DFT results

Formula  Symmetry  System  Functional  G0W0 ionization potential [eV]  G0W0 electron affinity of the most stable surface [eV]
InNbMoO7  P21/m  (10-1) surface  band alignment in G0W0 (on r2SCAN's bands)  9.54  5.82